Crystal & Symmetry & System & Method & Remark & Result \\
\hline
α-quartz germania & P3$_{1}$21 & Ti at an interstitial site & G0W0@r²SCAN + r²SCAN relaxation energies & a lower state may be missing; less sure for a partly filled d or f shell; a charge may not be stable; the host's gap may be too narrow; not converged with the cell's size; not checked against measurements & (+1/+2) charge transition level above the VBM 4.30 eV; (0/+1) charge transition level above the VBM 4.29 eV \\
S_i within the layer of freestanding monolayer WS$_{2}$ (2H phase) under a biaxial compressive strain of 2% & - & - & r²SCAN+rVV10 + SOC & the same atoms are lower as another defect; such values missed their lab check & (+1/+2) charge transition level above the VBM -0.65 eV; (+1/+2) charge transition level below the CBM 2.41 eV; ε(+2/+1) vs. vacuum -6.30 eV; (0/+1) charge transition level above the VBM 0.20 eV; (0/+1) charge transition level below the CBM 1.56 eV; ε(+1/0) vs. vacuum -5.45 eV \\
Ru replacing one Pd atom in isolated 1L pentagonal PdSe$_{2}$ & - & - & dielectric-dependent range-separated hybrid r²SCAN & such values missed their lab check & (0/+1) charge transition level above the VBM 0.21 eV; (0/+1) charge transition level below the CBM 2.59 eV; ε(+1/0) vs. vacuum -6.09 eV; (-1/0) charge transition level above the VBM 1.88 eV; (-1/0) charge transition level below the CBM 0.92 eV; ε(0/-1) vs. vacuum -4.42 eV \\
calcium fluoride & Fm-3m & P replacing F & DD-RSH-CAM & the host's gap may be too wide & (+2/+4) charge transition level above the VBM 6.86 eV; (+2/+4) charge transition level below the CBM 6.48 eV; (+1/+2) charge transition level above the VBM 7.38 eV; (+1/+2) charge transition level below the CBM 5.96 eV; (0/+1) charge transition level above the VBM 8.11 eV; (0/+1) charge transition level below the CBM 5.23 eV \\
interstitially incorporated In in amorphous Al$_{3}$O$_{3}$N & - & mean over cells' lowest sites & DD-PBE0 on r²SCAN geometries & not checked against measurements; a learned potential made the glass; charge or spin leaves the guest in some cells; an electronic state is unsure & (0/+1) charge transition level above the VBM 5.20 eV \\
YAl$_{3}$N$_{4}$ & Cm & In replacing Al, an ordered alloy, on the 2a site with 4 N neighbours at a mean 1.96 Å & G0W0@r²SCAN + r²SCAN relaxation energies & a charge may not be stable; a lower state may be missing; the host's gap may be too narrow; not converged with the cell's size; not checked against measurements & (-2/0) charge transition level above the VBM 3.69 eV \\
4H-silicon carbide & P6$_{3}$mc & B at an interstitial site & G0W0@r²SCAN + r²SCAN relaxation energies & a lower state may be missing; the host's gap may be too narrow; not converged with the cell's size; not checked against measurements & (+1/+2) charge transition level above the VBM 1.54 eV \\
alpha-SnO & P4/nmm & F on O's site & r²SCAN+rVV10 with HSE06 band edges + a hydrogenic model with r²SCAN's band mass & an unsure finite-size correction; this method missed its lab check & (0/+1) charge transition level above the VBM 0.26 eV; (0/+1) charge transition level below the CBM 0.01 eV \\
interstitially incorporated Ru in amorphous Zr$_{2}$Al$_{2}$O$_{7}$ & - & mean over cells' lowest sites & r²SCAN+rVV10 on r²SCAN geometries & not checked against measurements; a learned potential made the glass & (+3/+4) charge transition level above the VBM 1.02 eV; (+2/+3) charge transition level above the VBM 1.81 eV; (0/+2) charge transition level above the VBM 2.46 eV; (-1/0) charge transition level above the VBM 3.69 eV \\
Cr_Mo defect in a free-standing 2H-MoSe$_{2}$ monolayer & - & - & dielectric-dependent range-separated hybrid r²SCAN & such values missed their lab check & (0/+1) charge transition level above the VBM 0.11 eV; (0/+1) charge transition level below the CBM 2.32 eV; ε(+1/0) vs. vacuum -5.87 eV; (-1/0) charge transition level above the VBM 1.80 eV; (-1/0) charge transition level below the CBM 0.63 eV; ε(0/-1) vs. vacuum -4.18 eV \\
zinc-blende boron nitride & - & N-on-B antisite defect, in its lowest form at each charge & DD-r²SCAN & not checked against measurements & (0/+1) charge transition level above the VBM 3.29 eV; pressure coefficient of the (+1/0) transition level relative to the valence band maximum 3 meV/GPa; pressure coefficient of the energy separation from the (+1/0) level up to the CBM 1 meV/GPa \\
Y on Hf's site in free-standing monolayer 1T-HfS2 & - & - & HSE06 & a shallow level, mostly set by the cell's size; depends on the cell's size; such values missed their lab check & (-1/0) charge transition level above the VBM 0.26 eV; (-1/0) charge transition level below the CBM 1.92 eV; ε(0/-1) vs. vacuum -6.80 eV \\
Zr vacancy (V_Zr) in an unsupported 1T-ZrSe$_{2}$ monolayer & - & - & dielectric-dependent range-separated hybrid r²SCAN & such values missed their lab check & (0/+2) charge transition level above the VBM 0.21 eV; (0/+2) charge transition level below the CBM 1.62 eV; ε(+2/0) vs. vacuum -6.29 eV; (-2/0) charge transition level above the VBM 1.20 eV; (-2/0) charge transition level below the CBM 0.62 eV; ε(0/-2) vs. vacuum -5.29 eV \\
zinc-blende aluminum arsenide & F-43m & Ba replacing Al & G0W0@r²SCAN + r²SCAN relaxation energies & not converged with the cell's size; not checked against measurements & (0/+1) charge transition level above the VBM 0.84 eV; (-1/0) charge transition level above the VBM 1.33 eV \\
B-tantala & C2/c & Na replacing Ta & r²SCAN with HSE06 band edges & the host's gap is unsure; the carriers probably lie mostly on the host's atoms & (-1/0) charge transition level above the VBM 1.68 eV; (-1/0) charge transition level below the CBM 3.06 eV \\
rock-salt magnesium oxide & - & Au replacing Mg & G0W0@r²SCAN + r²SCAN relaxation energies & spin-orbit coupling matters here, and is left out; less sure for a partly filled d or f shell; the host's gap may be too narrow; not converged with the cell's size; not checked against measurements & (-1/0) charge transition level above the VBM 4.19 eV \\
α-germanium & - & Os on a lattice site, net spin 0 μB at charge 0 and 1 μB at charge -1 & DD-r²SCAN & one charge would lose its carrier to a band & (-1/0) charge transition level above the VBM 0.74 eV; (-1/0) charge transition level below the CBM -0.03 eV \\
monoclinic ZrO2 & P21/c & Tc on Zr's site, in its lowest form at each charge & DD-r²SCAN & not checked against measurements & (-1/0) charge transition level above the VBM 4.39 eV; pressure coefficient of the (0/-1) transition level relative to the valence band maximum 20 meV/GPa; pressure coefficient of the energy separation from the (0/-1) level up to the CBM -18 meV/GPa \\
zinc-blende SiGe & - & complex of Sb replacing Si and a Ge monovacancy, an ordered alloy, net spin 0 μB at charge -1 and 1 μB at charge -2 & HSE06 & it has rearranged away from the named sites; the same atoms are lower as another defect & (-2/-1) charge transition level above the VBM 0.58 eV; (-2/-1) charge transition level below the CBM 0.51 eV \\
Ti on an outer site of S in free-standing monolayer TiS3 & - & - & HSE06 & such values missed their lab check & (+1/+2) charge transition level above the VBM -0.01 eV; (+1/+2) charge transition level below the CBM 1.10 eV; ε(+2/+1) vs. vacuum -5.78 eV; (0/+1) charge transition level above the VBM 0.60 eV; (0/+1) charge transition level below the CBM 0.49 eV; ε(+1/0) vs. vacuum -5.16 eV \\
monoclinic hafnia & P2$_{1}$/c & oxygen divacancy, in its lowest form at each charge & DD-r²SCAN & its two charges lie on unlike sites or axes; not checked against measurements & (-1/0) charge transition level above the VBM 5.38 eV; pressure coefficient of the (0/-1) transition level relative to the valence band maximum 6 meV/GPa; pressure coefficient of the energy separation from the (0/-1) level up to the CBM 2 meV/GPa \\
interstitial Al impurity in hydrogenated silicon carbonitride dielectric (amorphous SiCN:H, [H] = 21 at.%) & - & mean over cells' lowest sites & HSE06 on r²SCAN geometries & not checked against measurements; the glass is a bond-switching model; the guest binds to a flaw of the glass in some cells & (+1/+3) charge transition level above the VBM 0.57 eV \\
alpha-beryllium oxide & - & Ga replacing Be & r²SCAN with HSE06 band edges & the host's gap may be too narrow; this method missed its lab check & (-1/+1) charge transition level above the VBM 7.08 eV; (-1/+1) charge transition level below the CBM 2.49 eV \\
Cr_Te defect in a free-standing 2H-MoTe$_{2}$ monolayer & - & - & HSE06 & such values missed their lab check & (0/+1) charge transition level above the VBM 0.21 eV; (0/+1) charge transition level below the CBM 1.36 eV; ε(+1/0) vs. vacuum -5.00 eV; (-1/0) charge transition level above the VBM 0.83 eV; (-1/0) charge transition level below the CBM 0.74 eV; ε(0/-1) vs. vacuum -4.39 eV \\
alpha-aluminum oxide & R-3c & native O interstitial, net spin 1 μB at charge +1 and 0 μB at charge 0 & HSE06 & - & (0/+1) charge transition level above the VBM 1.23 eV; (0/+1) charge transition level below the CBM 6.89 eV \\
quartz (silica) & P3$_{2}$21 & Cu at an interstitial site, net spin 1 μB at charge 0 and 0 μB at charge -1, in a metastable form at charge 0 & HISS & one charge is never the lowest (negative U); this method missed its lab check & (-1/0) charge transition level above the VBM 4.57 eV; (-1/0) charge transition level below the CBM 4.41 eV \\
wurtzite AlN & P63mc & interstitial N, in its lowest form at each charge & r2SCAN & not checked against measurements & (0/+1) charge transition level above the VBM 1.69 eV; pressure coefficient of the (+1/0) transition level relative to the valence band maximum -5 meV/GPa; pressure coefficient of the energy separation from the (+1/0) level up to the CBM 47 meV/GPa \\
an adatom of Co on free-standing monolayer phosphorene & - & - & HSE06 & the same atoms are lower as another defect; such values missed their lab check & (0/+1) charge transition level above the VBM 0.89 eV; (0/+1) charge transition level below the CBM 0.71 eV; ε(+1/0) vs. vacuum -4.57 eV; (-1/0) charge transition level above the VBM 1.62 eV; (-1/0) charge transition level below the CBM -0.02 eV; ε(0/-1) vs. vacuum -3.84 eV \\
fluorite cerium dioxide & - & Cr at an interstitial site & r²SCAN with HSE06 band edges & a lower state may be missing; less sure for a partly filled d or f shell; r2SCAN misplaces the host's 4f levels; an unsure finite-size correction; the host's gap may be too narrow & (+4/+5) charge transition level above the VBM 0.61 eV; (+4/+5) charge transition level below the CBM 3.02 eV; (+3/+4) charge transition level above the VBM 1.53 eV; (+3/+4) charge transition level below the CBM 2.10 eV \\
zircon-type hafnium silicate & - & B at an interstitial site & G0W0@r²SCAN + r²SCAN relaxation energies & a lower state may be missing; an unsure finite-size correction; the host's gap may be too narrow; not converged with the cell's size; not checked against measurements & (+1/+3) charge transition level above the VBM 4.88 eV \\
adsorbed C atom (C_ad) on free-standing monolayer 1T-PtSe$_{2}$ & - & - & r²SCAN+rVV10 & the same atoms are lower as another defect; such values missed their lab check & (0/+1) charge transition level above the VBM 0.34 eV; (0/+1) charge transition level below the CBM 1.23 eV; ε(+1/0) vs. vacuum -5.61 eV; (-1/0) charge transition level above the VBM 1.49 eV; (-1/0) charge transition level below the CBM 0.09 eV; ε(0/-1) vs. vacuum -4.46 eV \\
extra calcium atom in organosilicate glass (SiCOH) in which every Si bears one methyl group & - & mean over cells' lowest sites & DD-PBE0 on r²SCAN geometries & not checked against measurements; the glass is a bond-switching model & (0/+2) charge transition level above the VBM 5.78 eV \\